Relaxed structures from a DFT study of Cr on Ga's site at the As core of the Lomer edge dislocation in GaAs (F-43m)

They can include metastable forms and reference structures, such as a clean host or a free molecule. Learned potentials proposed many of the starting structures, and made any amorphous part.

The defect in the dipole's cell (As280CrGa279, net moment 3 μB), relaxed in r2SCAN:
560
Lattice="19.9079 -20.1493 -2.0116 19.9108 20.1493 1.9971 0 0 16.0337" pbc="T T T"
Ga 19.94 -18.002 -0.007
As 22.037 -16.566 -0.008
As 18.06 -16.513 -0.008
Ga 20.437 -12.251 -0.008
Ga 24.429 -12.286 -0.009
Ga 16.542 -12.142 -0.006
Ga 12.625 -11.981 -0.005
As 26.51 -10.887 -0.01
As 18.529 -10.754 -0.007
As 22.451 -10.814 -0.009
As 10.607 -10.679 -0.004
As 14.633 -10.68 -0.006
Ga 8.633 -6.673 -0.003
Ga 12.597 -6.676 -0.005
Ga 16.499 -6.563 -0.006
Ga 20.37 -6.475 -0.008
Ga 24.382 -6.471 -0.011
Ga 28.474 -6.385 -0.012
Ga 32.585 -6.384 -0.012
As 10.616 -5.361 -0.004
As 6.728 -5.221 -0.003
As 14.504 -5.226 -0.005
As 18.358 -5.037 -0.007
As 22.323 -5.029 -0.009
As 26.364 -4.982 -0.012
As 34.693 -4.976 -0.012
As 30.532 -4.865 -0.013
Ga 9.403 -1.235 -0.004
Ga 11.838 -1.237 -0.003
Ga 5.553 -0.821 -0.001
Ga 15.69 -0.82 -0.006
Ga 1.539 -0.741 0
Ga 19.719 -0.731 0
Ga 23.781 -0.684 0.002
Ga 27.853 -0.668 -0.031
Ga 37.321 -0.698 -0.013
Ga 33.23 -0.622 -0.011
As 19.551 -19.404 1.997
Ga 18.285 -15.097 1.996
Ga 22.253 -15.142 1.996
As 20.323 -13.674 1.996
As 24.343 -13.739 1.995
As 16.469 -13.52 1.998
Ga 18.53 -9.36 1.997
Ga 22.454 -9.368 1.995
Ga 26.501 -9.397 1.994
Ga 10.61 -9.335 1.999
Ga 14.624 -9.334 1.998
As 8.606 -8.014 2.001
As 12.62 -8.02 1.999
As 16.577 -7.934 1.998
As 20.471 -7.9 1.996
As 24.465 -7.932 1.994
As 28.513 -7.881 1.993
Ga 10.618 -4.028 2
Ga 6.847 -3.86 2.001
Ga 14.39 -3.863 2
Ga 18.168 -3.622 1.997
Ga 22.14 -3.597 1.995
Ga 26.239 -3.528 1.994
Ga 34.829 -3.52 1.992
Ga 30.528 -3.374 1.993
As 8.795 -2.51 2
As 12.443 -2.513 2.001
As 5.122 -2.213 2.003
As 16.116 -2.215 1.998
As 20.06 -2.149 1.997
As 24.074 -2.129 1.995
As 36.991 -2.118 1.991
As 28.25 -2.044 1.995
As 32.827 -2.027 1.992
Ga 8.182 1.91 2.002
Ga 13.057 1.909 1.999
Ga 4.049 2.098 2.004
Ga 17.193 2.101 1.997
Cr 24.967 2.115 1.985
Ga 21.241 2.196 1.998
Ga 35.905 2.207 1.99
Ga 28.726 2.642 1.992
Ga 32.228 2.691 1.992
As 10.618 3.104 2
As 6.237 3.466 2.002
As 15 3.467 1.999
As 19.107 3.594 1.998
As 23.076 3.755 2.001
As 26.648 3.836 1.991
As 34.259 3.933 1.992
As 30.462 4.257 1.993
Ga 8.599 7.715 2.001
Ga 12.632 7.716 2
Ga 16.706 7.868 1.999
Ga 20.689 7.919 1.997
Ga 24.591 8.015 1.996
Ga 28.502 8.164 1.994
As 10.616 9.239 2
As 14.627 9.265 1.999
As 18.677 9.35 1.998
As 22.606 9.404 1.996
As 26.501 9.474 1.995
Ga 24.645 13.589 1.995
Ga 16.764 13.683 1.999
Ga 20.773 13.677 1.997
As 18.823 15.124 1.998
As 22.786 15.114 1.997
Ga 19.947 -18.003 4.001
As 22.041 -16.566 4
As 18.07 -16.512 4.001
Ga 20.437 -12.251 4
Ga 24.43 -12.286 3.999
Ga 16.541 -12.142 4.002
Ga 12.623 -11.985 3.999
As 26.51 -10.887 3.998
As 18.529 -10.754 4.002
As 22.451 -10.814 3.999
As 10.602 -10.687 3.997
As 14.631 -10.683 4
Ga 8.634 -6.673 4.005
Ga 12.597 -6.677 4.003
Ga 16.499 -6.564 4.002
Ga 20.37 -6.475 4
Ga 24.382 -6.472 3.999
Ga 28.474 -6.385 3.999
Ga 32.585 -6.384 3.998
As 10.617 -5.361 4.004
As 6.729 -5.221 4.005
As 14.504 -5.226 4.003
As 18.358 -5.037 4
As 22.323 -5.029 3.999
As 26.363 -4.982 3.999
As 34.693 -4.976 3.997
As 30.532 -4.865 3.999
Ga 9.402 -1.235 4.004
Ga 11.838 -1.237 4.004
Ga 5.553 -0.821 4.007
Ga 15.689 -0.821 4.002
Ga 1.539 -0.741 4.008
Ga 19.715 -0.733 3.994
Ga 23.774 -0.684 3.988
Ga 27.843 -0.662 4.017
Ga 37.321 -0.697 3.994
Ga 33.229 -0.621 3.995
As 7.751 0.529 4.006
As 13.489 0.528 4.003
As 3.676 0.695 4.008
As 17.567 0.696 4
As 21.613 0.758 3.989
As 25.721 0.79 3.957
As 35.426 0.816 3.995
As 29.285 1.319 3.998
As 31.768 1.343 3.995
Ga 10.616 4.63 4.004
Ga 6.4 4.909 4.006
Ga 14.829 4.909 4.003
Ga 18.877 5.014 4.003
Ga 22.806 5.11 4.011
Ga 26.642 5.276 3.975
Ga 34.365 5.304 3.995
Ga 30.51 5.568 3.99
As 8.58 6.211 4.005
As 12.65 6.211 4.004
As 16.788 6.415 4.003
As 20.779 6.514 4.014
As 24.655 6.644 4.004
As 28.488 6.811 3.985
As 32.521 6.829 3.992
Ga 10.618 10.743 4.005
Ga 14.641 10.754 4.004
Ga 18.683 10.79 4.005
Ga 22.609 10.795 4.001
Ga 26.514 10.82 3.998
As 16.674 12.224 4.004
As 24.563 12.22 4
As 12.631 12.27 4.004
As 20.669 12.254 4.002
Ga 22.982 16.526 4.001
Ga 19.012 16.555 4.002
As 21.093 18.002 4.001
As 19.553 -19.404 6.006
Ga 18.289 -15.096 6.005
Ga 22.255 -15.142 6.004
As 20.326 -13.673 6.005
As 24.345 -13.739 6.003
As 16.474 -13.519 6.007
Ga 18.53 -9.36 6.006
Ga 22.454 -9.368 6.003
Ga 26.501 -9.398 6.003
Ga 10.608 -9.341 6.004
Ga 14.624 -9.336 6.005
As 8.608 -8.015 6.01
As 12.618 -8.024 6.005
As 16.576 -7.935 6.006
As 20.471 -7.899 6.005
As 24.465 -7.932 6.003
As 28.513 -7.882 6.003
Ga 10.618 -4.029 6.008
Ga 6.847 -3.86 6.009
Ga 14.388 -3.866 6.008
Ga 18.167 -3.621 6.003
Ga 22.138 -3.589 5.996
Ga 26.233 -3.527 6.004
Ga 34.83 -3.519 6
Ga 30.536 -3.376 6.007
As 8.795 -2.51 6.008
As 12.443 -2.513 6.009
As 5.122 -2.213 6.011
As 16.114 -2.215 6.006
As 20.057 -2.142 6.001
As 24.072 -2.111 5.999
As 36.991 -2.117 5.999
As 28.248 -2.05 6.017
As 32.828 -2.025 6
Ga 8.183 1.91 6.01
Ga 13.054 1.909 6.007
Ga 4.052 2.098 6.012
Ga 17.186 2.099 6.004
Ga 21.204 2.151 5.999
Ga 25.143 2.189 5.968
Ga 35.92 2.205 5.998
Ga 28.791 2.671 5.991
Ga 32.258 2.679 5.999
As 10.618 3.105 6.008
As 6.239 3.466 6.01
As 14.997 3.466 6.006
As 19.103 3.586 6.004
As 23.077 3.644 5.985
As 26.77 3.927 5.995
As 34.279 3.932 6
As 30.521 4.272 5.998
Ga 8.6 7.715 6.009
Ga 12.634 7.715 6.009
Ga 16.708 7.867 6.009
Ga 20.689 7.92 6.019
Ga 24.596 8.017 6.008
Ga 28.495 8.154 5.993
As 10.617 9.239 6.009
As 14.629 9.264 6.009
As 18.678 9.35 6.013
As 22.607 9.402 6.007
As 26.503 9.476 6.004
Ga 24.645 13.589 6.003
Ga 16.764 13.683 6.009
Ga 20.774 13.677 6.007
As 18.823 15.124 6.007
As 22.787 15.114 6.005
Ga 19.948 -18.003 8.01
As 22.042 -16.566 8.009
As 18.071 -16.512 8.009
Ga 20.438 -12.25 8.009
Ga 24.43 -12.286 8.008
Ga 16.544 -12.141 8.011
Ga 12.628 -11.981 8.012
As 26.511 -10.888 8.007
As 18.531 -10.753 8.011
As 22.452 -10.814 8.008
As 10.612 -10.678 8.013
As 14.635 -10.679 8.011
Ga 8.635 -6.673 8.014
Ga 12.594 -6.683 8.012
Ga 16.499 -6.564 8.01
Ga 20.371 -6.471 8.006
Ga 24.379 -6.472 8.007
Ga 28.472 -6.385 8.007
Ga 32.586 -6.386 8.007
As 10.618 -5.361 8.013
As 6.73 -5.221 8.014
As 14.502 -5.23 8.012
As 18.357 -5.035 8.008
As 22.324 -5.021 8.004
As 26.359 -4.981 8.008
As 34.692 -4.974 8.004
As 30.532 -4.866 8.009
Ga 9.401 -1.236 8.013
Ga 11.836 -1.238 8.013
Ga 5.554 -0.821 8.015
Ga 15.682 -0.822 8.01
Ga 1.54 -0.741 8.016
Ga 19.698 -0.739 8.008
Ga 23.731 -0.696 8.006
Ga 37.322 -0.698 8.003
Ga 27.828 -0.629 8.005
Ga 33.231 -0.622 8.004
As 7.751 0.529 8.015
As 13.486 0.529 8.011
As 3.677 0.695 8.016
As 17.559 0.695 8.009
As 21.592 0.749 8.006
As 25.627 0.815 7.998
As 35.427 0.817 8.003
As 29.281 1.342 8.004
As 31.768 1.343 8.004
Ga 10.618 4.63 8.013
Ga 6.402 4.909 8.015
Ga 14.834 4.908 8.011
Ga 18.888 5.008 8.009
Ga 22.855 5.049 8.001
Ga 26.676 5.3 8.003
Ga 34.37 5.305 8.004
Ga 30.523 5.572 8.003
As 8.582 6.21 8.014
As 12.653 6.21 8.012
As 16.797 6.411 8.011
As 20.816 6.477 8.008
As 24.665 6.631 8.007
As 28.512 6.831 8.005
As 32.531 6.834 8.004
Ga 10.619 10.742 8.014
Ga 14.643 10.753 8.013
Ga 18.684 10.789 8.016
Ga 22.612 10.794 8.01
Ga 26.516 10.82 8.009
As 16.675 12.224 8.014
As 24.565 12.22 8.008
As 12.632 12.269 8.014
As 20.67 12.253 8.011
Ga 22.983 16.527 8.009
Ga 19.012 16.556 8.01
As 21.093 18.003 8.009
As 19.553 -19.404 10.014
Ga 18.289 -15.096 10.014
Ga 22.255 -15.142 10.013
As 20.326 -13.674 10.013
As 24.345 -13.739 10.012
As 16.474 -13.519 10.015
Ga 18.531 -9.357 10.015
Ga 22.453 -9.368 10.012
Ga 26.5 -9.398 10.011
Ga 10.609 -9.341 10.021
Ga 14.625 -9.335 10.017
As 8.608 -8.015 10.018
As 12.619 -8.023 10.019
As 16.577 -7.932 10.016
As 20.473 -7.894 10.013
As 24.463 -7.932 10.011
As 28.513 -7.882 10.01
Ga 10.618 -4.029 10.017
Ga 6.847 -3.861 10.018
Ga 14.388 -3.865 10.016
Ga 18.164 -3.623 10.014
Ga 22.134 -3.594 10.012
Ga 26.226 -3.524 10.01
Ga 34.83 -3.52 10.009
Ga 30.531 -3.368 10.01
As 8.794 -2.51 10.017
As 12.442 -2.513 10.017
As 5.122 -2.213 10.02
As 16.112 -2.215 10.014
As 20.053 -2.145 10.014
As 24.065 -2.117 10.012
As 36.991 -2.117 10.007
As 28.228 -2.029 10.01
As 32.828 -2.025 10.009
Ga 8.183 1.91 10.019
Ga 13.053 1.909 10.015
Ga 4.053 2.098 10.021
Ga 17.184 2.098 10.014
Ga 21.196 2.146 10.014
Ga 25.13 2.206 10.011
Ga 35.921 2.206 10.007
Ga 28.792 2.676 10.01
Ga 32.258 2.68 10.009
As 10.618 3.105 10.017
As 6.24 3.466 10.019
As 14.996 3.466 10.016
As 19.102 3.584 10.015
As 23.071 3.639 10.014
As 26.77 3.93 10.01
As 34.28 3.932 10.008
As 30.524 4.275 10.009
Ga 8.601 7.714 10.018
Ga 12.636 7.714 10.017
Ga 16.714 7.864 10.015
Ga 20.706 7.898 10.014
Ga 24.596 8.008 10.012
Ga 28.508 8.167 10.01
As 10.618 9.238 10.017
As 14.633 9.261 10.016
As 18.69 9.337 10.015
As 22.611 9.398 10.013
As 26.503 9.471 10.012
Ga 24.647 13.59 10.012
Ga 16.763 13.685 10.016
Ga 20.774 13.678 10.014
As 18.823 15.125 10.014
As 22.788 15.115 10.013
Ga 19.947 -18.004 12.018
As 22.041 -16.566 12.017
As 18.07 -16.513 12.018
Ga 20.436 -12.251 12.018
Ga 24.429 -12.286 12.016
Ga 16.542 -12.142 12.019
Ga 12.623 -11.985 12.024
As 26.51 -10.888 12.015
As 18.529 -10.753 12.018
As 22.451 -10.814 12.016
As 10.602 -10.687 12.028
As 14.631 -10.682 12.022
Ga 8.634 -6.673 12.023
Ga 12.597 -6.676 12.021
Ga 16.5 -6.562 12.021
Ga 20.372 -6.471 12.019
Ga 24.379 -6.471 12.015
Ga 28.472 -6.385 12.014
Ga 32.587 -6.386 12.011
As 10.617 -5.361 12.021
As 6.729 -5.221 12.022
As 14.504 -5.225 12.021
As 18.359 -5.033 12.02
As 22.325 -5.021 12.02
As 26.36 -4.982 12.013
As 34.693 -4.976 12.012
As 30.533 -4.867 12.01
Ga 9.402 -1.236 12.021
Ga 11.836 -1.238 12.021
Ga 5.554 -0.821 12.024
Ga 15.683 -0.822 12.019
Ga 1.54 -0.741 12.025
Ga 19.699 -0.739 12.02
Ga 23.732 -0.696 12.017
Ga 37.322 -0.698 12.012
Ga 27.829 -0.629 12.015
Ga 33.232 -0.622 12.013
As 7.751 0.529 12.023
As 13.486 0.528 12.02
As 3.676 0.695 12.025
As 17.56 0.695 12.019
As 21.593 0.749 12.021
As 25.628 0.814 12.023
As 35.428 0.817 12.011
As 29.282 1.341 12.016
As 31.769 1.343 12.013
Ga 10.618 4.63 12.022
Ga 6.402 4.908 12.023
Ga 14.835 4.908 12.02
Ga 18.888 5.007 12.02
Ga 22.856 5.049 12.027
Ga 26.677 5.301 12.016
Ga 34.37 5.305 12.013
Ga 30.523 5.572 12.016
As 8.582 6.21 12.022
As 12.654 6.21 12.021
As 16.798 6.41 12.02
As 20.817 6.477 12.02
As 24.666 6.631 12.017
As 28.513 6.832 12.016
As 32.532 6.834 12.014
Ga 10.619 10.742 12.021
Ga 14.644 10.751 12.02
Ga 18.685 10.789 12.014
Ga 22.612 10.794 12.015
Ga 26.516 10.819 12.014
As 16.675 12.224 12.017
As 24.565 12.22 12.015
As 12.634 12.266 12.02
As 20.671 12.253 12.017
Ga 22.983 16.527 12.018
Ga 19.012 16.556 12.019
As 21.093 18.003 12.018
As 19.552 -19.404 14.022
Ga 18.285 -15.097 14.023
Ga 22.253 -15.143 14.021
As 20.323 -13.674 14.022
As 24.343 -13.739 14.02
As 16.47 -13.519 14.023
Ga 18.53 -9.36 14.022
Ga 22.454 -9.368 14.02
Ga 26.501 -9.398 14.019
Ga 10.611 -9.335 14.026
Ga 14.624 -9.333 14.024
As 8.606 -8.014 14.026
As 12.62 -8.019 14.025
As 16.577 -7.933 14.024
As 20.471 -7.899 14.021
As 24.465 -7.932 14.019
As 28.513 -7.882 14.018
Ga 10.618 -4.028 14.026
Ga 6.847 -3.86 14.026
Ga 14.39 -3.863 14.025
Ga 18.169 -3.619 14.025
Ga 22.139 -3.588 14.027
Ga 26.234 -3.527 14.017
Ga 34.83 -3.52 14.017
Ga 30.538 -3.377 14.012
As 8.795 -2.51 14.026
As 12.443 -2.512 14.026
As 5.122 -2.213 14.028
As 16.116 -2.214 14.024
As 20.059 -2.14 14.027
As 24.074 -2.112 14.024
As 28.251 -2.053 14.002
As 36.991 -2.117 14.016
As 32.829 -2.026 14.017
Ga 8.183 1.909 14.027
Ga 13.055 1.909 14.024
Ga 4.052 2.098 14.029
Ga 17.188 2.099 14.024
Ga 21.207 2.151 14.029
Ga 35.921 2.205 14.016
Ga 28.793 2.671 14.028
Ga 32.259 2.679 14.018
As 10.618 3.104 14.026
As 6.239 3.466 14.027
As 14.998 3.466 14.025
As 19.105 3.585 14.026
As 23.08 3.644 14.044
As 26.773 3.928 14.023
As 34.28 3.932 14.017
As 30.522 4.272 14.021
Ga 8.6 7.714 14.026
Ga 12.634 7.715 14.025
Ga 16.709 7.866 14.022
Ga 20.69 7.919 14.009
Ga 24.596 8.016 14.016
Ga 28.495 8.154 14.028
As 10.617 9.238 14.025
As 14.63 9.263 14.024
As 18.678 9.349 14.018
As 22.608 9.402 14.019
As 26.503 9.476 14.019
Ga 24.645 13.589 14.02
Ga 16.764 13.682 14.023
Ga 20.774 13.677 14.021
As 18.823 15.124 14.022
As 22.787 15.114 14.021
Ga 25.147 2.19 14.052
As 7.751 0.529 16.032
As 13.49 0.528 16.028
As 3.676 0.695 16.033
As 17.57 0.696 16.028
As 21.619 0.759 16.039
As 35.426 0.816 16.019
As 29.288 1.318 16.021
As 31.77 1.343 16.022
Ga 10.616 4.63 16.03
Ga 6.4 4.909 16.032
Ga 14.83 4.909 16.028
Ga 18.878 5.014 16.027
Ga 22.807 5.107 16.021
Ga 26.643 5.276 16.043
Ga 34.365 5.304 16.022
Ga 30.511 5.567 16.029
As 8.58 6.21 16.03
As 12.65 6.21 16.029
As 16.789 6.414 16.028
As 20.781 6.513 16.015
As 24.656 6.643 16.021
As 28.489 6.811 16.035
As 32.522 6.829 16.026
Ga 10.618 10.742 16.029
Ga 14.642 10.753 16.028
Ga 18.683 10.79 16.025
Ga 22.61 10.795 16.024
Ga 26.514 10.82 16.025
As 16.674 12.224 16.027
As 24.563 12.22 16.024
As 12.632 12.269 16.028
As 20.669 12.254 16.026
Ga 22.982 16.526 16.026
Ga 19.012 16.555 16.027
As 21.093 18.002 16.026
As 25.733 0.786 16.059
